crystal  symmetry  system  method  result
Cd₂AsBr  R3̄m, No. 166  -  MACE-MPA-0 (machine-learned potential)  softest optical mode frequency at q = 0 (negative if unstable) -43.52 1/cm
TiTa  P3m1  -  PET-MAD-S 1.6 (machine-learned potential)  formation energy per atom 0.1 eV/atom
In₃Al₂P₃As₂  Cm, No. 8  -0.75% biaxial strain in the (001) plane  PBEsol  E_strain 1.011 meV/atom; ⟨σ_∥⟩ (tension positive) -0.876 GPa
Sn₆S₃SeTe₂  C2/m, No. 12  -  PET-MAD-S 1.6 (machine-learned potential)  arithmetic mean of the Voigt and Reuss shear moduli 20.78 GPa; Young's modulus (Voigt–Reuss–Hill average) 52.47 GPa; ν_VRH 0.263; v_L (polycrystal) 3.371 km s⁻¹; S-wave velocity of the polycrystalline material 1.913 km s⁻¹; Debye temperature from elastic constants 208.9 K